First-principles data

According to DFT (LDA), the (11-20) surface of IrCo3Ni (R3m) (6.4 Å film) (remark: doubtful: it includes the strain energy of another functional's geometry) has a γ_surf of 3.28 J/m².

According to DFT (r2SCAN), the (010) face of Mg2B (C2/m, #12) (9.4 Å film) has a γ_surf of 1.25 J/m².

At the AM05 level, the point defect Sn_{Sb} (site 2 of 3) in Al2In2PSb3 (P1, #1) (1 in 12) (remark: doubtful: it includes the strain energy of another functional's geometry) shows a substitution energy E_sub of 0.95 eV.

At the MACE-MPA-0 (machine-learned potential) level, the point defect V_{Se} (q = 0) (site 2 of 2) in AlLiSe2 (Pna2_1, #33) (32-atom cell, from the pure elements) shows a defect formation energy of 3.43 eV.